DFT results

* Ru (0001), bare, reaction Hf(NMe2)4 → Hf(NMe2)3* + NMe2* (Hf(NMe2)4 = tetrakis(dimethylamido)hafnium) at a full inhibitor layer of butanal (bound by butanal → C4H7O* + ½ H2; 3.8 per nm²), less one molecule per cell,, 1.57 nm² cell: rev-vdW-DF2//r2SCAN+rVV10 (remark: not checked against measurements; a higher saddle may lie on the way; the inhibitors move aside, over an unknown barrier) energy of the transition state with respect to the separated reactants -0.53 eV, barrier height measured from the adsorbed state 0.02 eV, shift of the transition-state energy by the inhibitor, inhibited less uninhibited surface, each at its best site 2.02 eV
* a-TiO₂ (4.1 OH/nm²), reaction O-H* + Hf(NMe2)4 → O-Hf(NMe2)3* + HNMe2 (Hf(NMe2)4 = tetrakis(dimethylamido)hafnium) at a full inhibitor layer of ethanol (bound by EtOH + OH* → C2H5O* + H2O; 4.1 per nm²), less one molecule per cell,, 1.46 nm² cell: optB88-vdW//r2SCAN+rVV10 (remark: not checked against measurements; one patch of a glass that a learned potential made) energy of the transition state with respect to the separated reactants -0.62 eV, barrier height measured from the adsorbed state 1.24 eV, shift of the transition-state energy by the inhibitor, inhibited less uninhibited surface, each at its best site 1.56 eV, reaction energy to the adsorbed products, relative to the separated reactants -2.36 eV, E(separated products) − E(separated reactants) -1.65 eV
* amorphous silicon oxycarbide with 9% C and no H (modelled as Si42C10O64), reaction Si-C + HF → Si-F + H-C of one molecule with one Si-C bond, at one 1.98 Å bond picked for a low product, with the attacked Si bonded to 3 O and 1 C, and the leaving C to 4 Si at angles of 108°, 108° and 120° to the bond: PBE0-D3(BJ) on r2SCAN+rVV10 geometries (remark: barely checked against measurements; the glass is a bond-switching model; probably about 0.2 eV too low, to judge by coupled cluster on molecules) ΔE‡ (relative to the separated gas molecule and glass) 1.57 eV, activation energy E_a from the lowest-energy pre-reaction state at the bond 2.09 eV
* amorphous Si₃N₄ film surface with NH₂ and NH site densities of 4.3 and 4.3 nm⁻², respectively, reaction N-[C4H8O]* + Mo(NtBu)2(NMe2)2 → N-Mo(NtBu)2(NMe2)* + [C4H8O]NMe2* (Mo(NtBu)2(NMe2)2 = bis(tert-butylimido)bis(dimethylamido)molybdenum) at a full inhibitor layer of butanal (bound by butanal → C4H8O*; 0.9 per nm²), 1.16 nm² cell: r2SCAN+rVV10 (remark: not checked against measurements; from a constrained structure, not a true saddle; its edge-sharing tetrahedra may be unusually reactive; one patch of a glass that a learned potential made; the slab has a lower form) energy of the transition state with respect to the separated reactants 4.07 eV
* amorphous SiOₓ with x = 1.5 (modelled as Si44O66), reaction Si-Si + NH3 → Si-NH2 + H-Si of one molecule with one Si-Si bond, at one 2.36 Å bond picked for a low product, with the attacked Si bonded to 2 O and 2 Si, and the leaving Si to 2 O and 2 Si at angles of 97°, 115° and 117° to the bond: rev-vdW-DF2 on r2SCAN+rVV10 geometries (remark: barely checked against measurements; the glass is a bond-switching model; other bonds change too; probably about 0.2 eV too low, to judge by coupled cluster on molecules) ΔE‡ (relative to the separated gas molecule and glass) 2.70 eV, activation energy E_a from the lowest-energy pre-reaction state at the bond 3.37 eV
* GeO₂ glass, reaction Ge-O + H2 → Ge-H + H-O of one molecule with one Ge-O bond, at one 1.77 Å bond picked for a low transition state, with the attacked Ge bonded to 4 O, and the leaving O to 2 Ge at an angle of 116° to the bond: r2SCAN+rVV10 (remark: barely checked against measurements; a learned potential made the glass; probably about 0.2 eV too low, to judge by coupled cluster on molecules; reducing the cations instead may be far more favourable) ΔE‡ (relative to the separated gas molecule and glass) 1.32 eV, activation energy E_a from the lowest-energy pre-reaction state at the bond 1.42 eV
* a-HfO₂ (6.7 OH/nm²), reaction O-H* + Hf(OtBu)4 → O-Hf(OtBu)3* + tBuOH (Hf(OtBu)4 = tetrakis(tert-butoxo)hafnium) at a full inhibitor layer of bis(dimethylamino)dimethylsilane (bound by SiMe2(NMe2)2 + H* → SiC4H12N* + C2H7N; 1.7 per nm²), 1.19 nm² cell: rev-vdW-DF2//r2SCAN+rVV10 (remark: not checked against measurements; a higher saddle may lie on the way; a surface atom is drawn up, over an unknown barrier; an unconfirmed saddle; one patch of a glass that a learned potential made) energy of the transition state with respect to the separated reactants 0.72 eV, shift of the transition-state energy by the inhibitor, inhibited less uninhibited surface, each at its best site 2.22 eV
* W (110), bare, reaction Hf(OiPr)4 → Hf(OiPr)3* + OiPr* (Hf(OiPr)4 = tetraisopropoxohafnium) at a full inhibitor layer of acetylacetone (enol) (bound by Hacac → C5H7O2* + ½ H2; 2.7 per nm²), less one molecule per cell,, 1.48 nm² cell: rev-vdW-DF2//r2SCAN+rVV10 (remark: not checked against measurements; a higher saddle may lie on the way; from a constrained structure, not a true saddle) energy of the transition state with respect to the separated reactants -0.77 eV, barrier height measured from the adsorbed state 0.17 eV, shift of the transition-state energy by the inhibitor, inhibited less uninhibited surface, each at its best site 2.13 eV
* a-SiO₂ (4.1 OH/nm²), reaction O-H* + Ru(chd)(CO)3 → O-Ru(CO)3(chd·H)* (Ru(chd)(CO)3 = tricarbonyl(1,3-cyclohexadiene)ruthenium) at a full inhibitor layer of butylphosphonic acid (bound by BuPO3H2 + OH* → PC4H10O3* + H2O; 3.4 per nm²), less one molecule per cell,, 1.45 nm² cell: optB88-vdW//r2SCAN+rVV10 (remark: not checked against measurements; one patch of a glass that a learned potential made; the slab has a lower form) energy of the transition state with respect to the separated reactants 1.48 eV, barrier height measured from the adsorbed state 2.59 eV, shift of the transition-state energy by the inhibitor, inhibited less uninhibited surface, each at its best site 1.83 eV, reaction energy to the adsorbed products, relative to the separated reactants 0.25 eV
* a-Al₂O₃ (7.2 OH/nm²), reaction O-H* + MoO2Cl2 → O-MoO2Cl* + HCl at a full inhibitor layer of (diethylamino)trimethylsilane (bound by SiMe3(NEt2) + H* → SiC3H9* + C4H11N; 2.7 per nm²), less one molecule per cell,, 1.11 nm² cell: ωB97M-V//r2SCAN+rVV10 (remark: not checked against measurements; one patch of a glass that a learned potential made; the slab has a lower form) energy of the transition state with respect to the separated reactants 0.04 eV, barrier height measured from the adsorbed state 1.30 eV, reaction energy to the adsorbed products, relative to the separated reactants -0.67 eV, E(separated products) − E(separated reactants) -0.31 eV
* a-SiCN:H with 39 at.% H (modeled as Si₃₆N₂₂C₂₈H₅₄), reaction Si-H + NH3 → Si-NH2 + H2 of one molecule with one Si-H bond, at one 1.49 Å bond picked for a low product, with the attacked Si bonded to 1 H, 2 N and 1 C, and the leaving H to 1 Si: r2SCAN on r2SCAN+rVV10 geometries (remark: barely checked against measurements; the glass is a bond-switching model; other bonds change too; probably about 0.2 eV too low, to judge by coupled cluster on molecules) ΔE‡ (relative to the separated gas molecule and glass) 1.40 eV, activation energy E_a from the lowest-energy pre-reaction state at the bond 1.45 eV
* bare Mo(110), reaction HfCl4 → HfCl3* + Cl* at a full inhibitor layer of pyridine (bound by pyridine → C5H4N* + ½ H2; 4.6 per nm²), 1.54 nm² cell: optB88-vdW//r2SCAN+rVV10 (remark: not checked against measurements) energy of the transition state with respect to the separated reactants 0.81 eV, barrier height measured from the adsorbed state 1.28 eV, shift of the transition-state energy by the inhibitor, inhibited less uninhibited surface, each at its best site 3.57 eV
* amorphous Hf2Si2O5N2, reaction Si-N + H2O → Si-OH + H-N of one molecule with one Si-N bond, at one 1.69 Å bond picked as typical, with the attacked Si bonded to 2 O and 2 N, and the leaving N to 3 Si at angles of 120° and 151° to the bond: r2SCAN+rVV10 (remark: barely checked against measurements; a learned potential made the glass; other bonds change too; probably about 0.2 eV too low, to judge by coupled cluster on molecules; the search is unsure in glasses with a metal; the attacked bond doesn't fully break) ΔE‡ (relative to the separated gas molecule and glass) 1.49 eV
* pristine TiN(100), reaction Mo(PhEt)2 → Mo(PhEt)* + PhEt* (Mo(PhEt)2 = bis(ethylbenzene)molybdenum) at a full inhibitor layer of acetylacetone (enol) (bound by Hacac → C5H7O2* + ½ H2; 3.4 per nm²), less one molecule per cell,, 1.78 nm² cell: optB88-vdW//r2SCAN+rVV10 (remark: not checked against measurements; from a constrained structure, not a true saddle) energy of the transition state with respect to the separated reactants 4.54 eV, shift of the transition-state energy by the inhibitor, inhibited less uninhibited surface, each at its best site 4.70 eV
* a-SiCN:H with 21 at.% H (modeled as Si₄₆N₃₂C₂₆H₂₈), reaction Si-C + NH3 → Si-NH2 + H-C of one molecule with one Si-C bond, at one 1.91 Å bond picked as typical, with the attacked Si bonded to 2 N and 2 C, and the leaving C to 4 Si at angles of 98°, 118° and 137° to the bond: r2SCAN on r2SCAN+rVV10 geometries (remark: barely checked against measurements; the glass is a bond-switching model; this glass's gap and easiest reactions may be those of defects; probably about 0.2 eV too low, to judge by coupled cluster on molecules) ΔE‡ (relative to the separated gas molecule and glass) 2.59 eV, activation energy E_a from the lowest-energy pre-reaction state at the bond 2.85 eV
* porous organosilicate glass (SiCOH) with two methyl groups to three Si (modelled as Si27C18O45H54), reaction Si-O + HF → Si-F + H-O of one molecule with one Si-O bond, at one 1.63 Å bond picked as typical, with the attacked Si bonded to 3 O and 1 C, and the leaving O to 2 Si at an angle of 133° to the bond: PBE0-D3(BJ) on r2SCAN+rVV10 geometries (remark: barely checked against measurements; the glass is a bond-switching model; probably about 0.2 eV too low, to judge by coupled cluster on molecules) ΔE‡ (relative to the separated gas molecule and glass) 1.04 eV, activation energy E_a from the lowest-energy pre-reaction state at the bond 1.42 eV
* Co (0001), bare, reaction [C4H9S]* + Hf(NMe2)4 → NMe2* + [C4H9S]Hf(NMe2)3 (Hf(NMe2)4 = tetrakis(dimethylamido)hafnium) at a full inhibitor layer of butanethiol (bound by BuSH → C4H9S* + ½ H2; 6.1 per nm²), 1.47 nm² cell: rev-vdW-DF2//r2SCAN+rVV10 (remark: not checked against measurements; a surface atom is drawn up, over an unknown barrier; an inhibitor lifts off the surface, over an unknown barrier; from a constrained structure, not a true saddle) energy of the transition state with respect to the separated reactants 4.30 eV, barrier height measured from the adsorbed state 4.73 eV
* hydroxylated monoclinic ZrO₂(-111) with 4.5 bridging OH nm⁻², reaction [C6H5N]H* + HfCl4 → [C6H5N]HfCl3* + HCl at a full inhibitor layer of aniline (bound by aniline + OH* → C6H6N* + H2O; 2.3 per nm²), 1.33 nm² cell: ωB97M-V//r2SCAN+rVV10 (remark: not checked against measurements; a higher saddle may lie on the way; from a constrained structure, not a true saddle; the true top may be higher) energy of the transition state with respect to the separated reactants -0.53 eV, barrier height measured from the adsorbed state 1.48 eV
* Cu (111), bare, reaction HfCl4 → HfCl3* + Cl* at a full inhibitor layer of 1-octanethiol (bound by OctSH → C8H17S* + ½ H2; 6.1 per nm²), 1.48 nm² cell: rev-vdW-DF2//r2SCAN+rVV10 (remark: not checked against measurements; from a constrained structure, not a true saddle; the inhibitors move aside, over an unknown barrier) energy of the transition state with respect to the separated reactants 3.30 eV, barrier height measured from the adsorbed state 3.59 eV, shift of the transition-state energy by the inhibitor, inhibited less uninhibited surface, each at its best site 3.94 eV
* BPSG with an atomic ratio B:P:Si = 3:2:14 (modeled as Si₂₈B₆P₄O₇₅), reaction Si-O + H2 → Si-H + H-O of one molecule with one Si-O bond, at one 1.62 Å bond picked for a low product, with the attacked Si bonded to 4 O, and the leaving O to 1 B and 1 Si at an angle of 121° to the bond: r2SCAN on r2SCAN+rVV10 geometries (remark: barely checked against measurements; the glass is a bond-switching model; other bonds change too; probably about 0.2 eV too low, to judge by coupled cluster on molecules; includes a lasting rearrangement of the glass) ΔE‡ (relative to the separated gas molecule and glass) 2.41 eV
* amorphous WO₃ surface bearing 4.1 OH groups per square nanometer, a model of the native oxide on W metal, reaction O-H* + MoO2Cl2 → O-MoO2Cl* + HCl at a full inhibitor layer of (dimethylamino)trimethylsilane (bound by SiMe3(NMe2) + H* → SiC3H9* + C2H7N; 2.7 per nm²), 1.46 nm² cell: HSE06-D3(BJ)//r2SCAN+rVV10 (remark: not checked against measurements; from a constrained structure, not a true saddle; one patch of a glass that a learned potential made; the products lie above the transition state) energy of the transition state with respect to the separated reactants 0.90 eV, shift of the transition-state energy by the inhibitor, inhibited less uninhibited surface, each at its best site 1.22 eV